First-principles data

At the r²SCAN level, a Zn atom (bonded to 4 O; 2.66 Å from the defect) at interstitial H (charge +1; as a hydroxyl; nearest metals Zn at 2.2 Å, Zn at 2.3 Å, Zn at 2.4 Å, Zn at 2.5 Å and Zn at 2.6 Å) in amorphous In-Zn mixed oxide with a molar In-to-Zn ratio of 1:5 (remark: such values missed their lab check; a learned potential made the glass; the sign means little, as η is near 1) shows a C_Q (e²qQ/h) of ⁶⁷Zn of 19.7 MHz and an electric field gradient asymmetry parameter of 1.
At the r²SCAN+rVV10 level, the band of the symmetric B-Cl stretch of Cl bonded to B (mixed with the motion of the slab's own bonds; Si-B stretch of B bonded to two Cl and Si; the lower in wavenumber of 2 such; one mode per cell) at the reacting site after the step BCl3(g) → BCl2* + Cl* (at two bonded surface atoms (bare Si and bare Si)) on otherwise H-terminated Si(110) (A_cell = 1.3 nm²) (remark: not checked against measurements; the product may have lower forms; less sure, as it couples to atoms that were held) shows an infrared intensity per cell for polarization perpendicular to the surface of 1.0 km/mol.
At the LAK ΔSCF on r²SCAN geometries level, a Ga atom (neighbours O at 1.87, 1.90, 1.96 and 1.98 Å; H at 1.61 Å; nearest metal Ga at 2.75 Å; 1.61 Å from the defect) at an O vacancy with two H 3.9 and 4.1 Å away (charge 0; as two H on metals; the missing O was bonded to 3 Ga; the metals nearest to the vacant site are Ga at 2.1 Å, Ga at 2.1 Å, Ga at 2.8 Å, Ga at 2.9 Å and Ga at 2.9 Å) in amorphous In-Ga oxide (In:Ga = 1:5) (remark: not checked against measurements; a learned potential made the glass; includes a lasting rearrangement of the glass) shows a Ga 2p core-level binding energy shift relative to the Ga average in the defect-free film of -0.67 eV.
At the RPBE//r²SCAN+rVV10 level, the etch step CH3F(g) → CH3 (on 3 Ta) + F (on 3 Ta) (CH3F breaking its C-F bond) on clean Ta(110) slab (A = 1.23 nm² per surface cell) (remark: not checked against measurements) shows an E_ads before reaction (negative = bound) of 0.08 eV and an energy of the product relative to the separated reactants of -2.54 eV.
At the transition-state theory with Eckart tunneling on r²SCAN-D4//ωB97X-D3(BJ) level, the gas-phase reaction RuHF4 + H2 → RuH2F3 + HF (remark: the same calculation in ωB97M-V missed its lab check on rates; a lower saddle may exist; one step's saddle wasn't found in DFT; needs a change of spin, so may be far slower) shows a log10 of the high-pressure-limit rate constant (cm³ molecule⁻¹ s⁻¹) at 100 °C on the quartet surface of -30.1, a log10 of the high-pressure-limit rate constant (cm³ molecule⁻¹ s⁻¹) at 200 °C on the quartet surface of -26.1, a log10 of the high-pressure-limit rate constant (cm³ molecule⁻¹ s⁻¹) at 300 °C on the quartet surface of -23.4 and a log10 of the high-pressure-limit rate constant (cm³ molecule⁻¹ s⁻¹) at 400 °C on the quartet surface of -21.5.
According to r²SCAN ΔSCF, the Nb_Zr–N_O center in baddeleyite (zirconia) (charge 0, on the O site with 4 Zr at 2.15 to 2.27 Å, atom: N with 1 Nb at 1.95 Å and 3 Zr at 2.20 to 2.32 Å, part of the defect) (remark: such values missed their lab check) has a N 1s XPS chemical shift vs. N on the O site (q = -1) of 0.65 eV, an initial-state term of ΔE_B(N 1s) (reference: N on the O site, defect charge -1) of 0.74 eV and a N 1s XPS shift due to final-state effects (referenced to nitrogen substituting for oxygen in the -1 charge state) of -0.09 eV.
At the r²SCAN level, the Sn_Ga–O_N center in gallium nitride (charge 0, Cs symmetry, atom: the defect's O, with 3 Ga as neighbours) shows a single-atom spring constant k_max along the stiffest direction with all other atoms clamped of 19.5 eV/Å², an on-site force constant along the intermediate principal axis (all other atoms fixed) of 18.4 eV/Å² and a self-force constant along the softest principal axis with the rest of the lattice frozen of 6.25 eV/Å².
According to HSE06 ΔSCF on r²SCAN+rVV10 geometries, a surface Mg atom (bonded to 5 O, and to O of the adsorbate; 0.1 Å above the adsorbate-free surface's top heavy atom; one of 2 alike) beside reacted hexafluoroacetylacetone (enol) (split into C5HF6O2 (on Mg) and H (on O)) on clean MgO(100) (surface concentration Γ = 0.71 nm⁻²) (remark: its lab check passed, but had no case like this; other products may be lower) has a Mg 2p3/2 binding energy shift relative to the substrate peak of 0.92 eV.
According to PBE0-D3(BJ)//ωB97X-D3(BJ) (ωB97X-V for some structures), the gas-phase ligand exchange NiCl2 + SiH2Cl2 → NiHCl + SiHCl3 (remark: not checked against measurements) has an enthalpy of the transition state at 298 K relative to the separated reactants for step 1 of 2 on the triplet pathway of 12.8 kJ/mol.
At the r²SCAN+rVV10 level, the band of the antisymmetric deformation of CH3 bonded to three Ru (2 modes per cell) at the reacting site before the step Me* → CH2* + H* (earlier: Me is adsorbed alone) on bare Ru(0001) (1.0 nm² cell) (remark: such values missed their lab check in r2SCAN+rVV10) shows an ω_harm (intensity-weighted mean) of 1318 cm⁻¹ and a harmonic freq. (deuterated, H → D) of 957 cm⁻¹.
At the RPBE level, Al diffusion along the symmetrical [1-10] tilt boundary (Σ = 3, (112) boundary plane) in body-centred cubic Mo (remark: the same calculation in r2SCAN missed its lab check) shows a migration barrier of the Al_Mo–V_Mo complex in the [1-10] direction of 1.36 eV and a migration barrier of the Al_Mo–V_Mo complex in the [11-1] direction of 1.14 eV.
At the ωB97M-V/C-PCM//B3LYP-D4 level, Si-H bond oxidation by HO2⁻ in water (Si cluster model SiH(SiH3)2-H) (without extra explicit H₂O, c(etchant) = 1 mol/L, stepwise oxidation route) (remark: this method missed its lab check; with so few waters the separated reactants lie too high, so the etchant seems too reactive) shows a Gibbs energy change ΔG for forming the prereaction complex from the separated reactants at 25 °C of 29.1 kJ/mol, a G(adduct intermediate) − G(separated reactants) at 25 °C of -34.4 kJ/mol and a ΔG_PC relative to isolated reactants (T = 25 °C) of -441.4 kJ/mol.
According to HSE, an O vacancy with added H near the interface of amorphous Al2O3 on amorphous SiO2 (5.2 Å into the amorphous Al2O3 from interface 1) (remark: one site in one model; this method missed its lab check) has an isotropic 27Al hyperfine parameter at the most spin-polarized atom in charge state 0 of 374.3 MHz.
According to r²SCAN+rVV10//rev-vdW-DF2, the reaction Ir(cod)(Cp)* + O* → Ir(cyclo[CCH2CH2CHCHCH2CH2CH])(Cp)* + OH* on Ir(211) (cod: 1,5-cyclooctadiene) (remark: the same calculation in rev-vdW-DF2 missed its lab check; an adsorbate's ring lies on the surface, and has nearly left its metal; the barrier may be far too high, as the path may not begin at the reactant's lowest pose) has an activation barrier with respect to the separately adsorbed reactants of 2.61 eV.
At the GGA-PBEsol level, the band of the antisymmetric C-H stretch of CH3 bonded to C (the lower in wavenumber of 2 such; one mode per cell) at the reacting site after the step O-MoCl4* + BEt3 → O-MoEtCl3* + BEt2Cl (earlier: MoCl5 binds at O-H and loses Cl as HCl) on α-cristobalite SiO2(101) slab bearing 4.9 single silanols (≡Si-OH) per square nanometer of surface (A_cell = 1.6 nm²) (remark: not checked against measurements; the product may have lower forms) shows an infrared intensity per cell for polarization perpendicular to the surface of 0.5 km/mol.
According to PBEsol ΔSCF on r²SCAN+rVV10 geometries, a surface Ti atom (bonded to 4 O, and to O of the adsorbate; 1.5 Å below the adsorbate-free surface's top heavy atom) beside the adsorbed product of the step OH* + AcOH → OAc* + H2O on hydroxylated anatase TiO2(001), with 4.7 terminal OH per nm² (coverage 0.78 per nm²) (remark: the real surface's full reconstruction is left out; the product may have lower forms; less sure for a transition metal in a compound) has a Ti 2p3/2 binding energy shift relative to the substrate peak of -0.15 eV.